Simulation summary

At the r²SCAN+rVV10 level, Rb2CuVS4 in Fddd shows a first-stage gravimetric sulfur release capacity of 7.3 %. At the r²SCANh level, In2AlRhS6 in R3 shows a heat of formation of -0.81 eV per atom.